Simulation summary

InGaZnO4, O knock-on, layered, Ga/Zn-ordered structure, axes b < a < c, bonded to 3 In and 1 Zn, 182-atom cell at 0 K, kicked along [0.04 1 0.49], 31° from pointing at a bonded neighbour, on a line that passes 1.1 Å from the O atom 2.6 Å ahead, one trajectory after a recoil of 20.6 eV
functional: r2SCAN molecular dynamics
number of surviving Ga vacancies: 0.00
number of surviving In vacancies: 0.00
number of surviving O vacancies: 1
number of surviving Zn vacancies: 0.00
number of surviving interstitials, off-site atoms and antisites: 1
number of same-species replacements: 0.00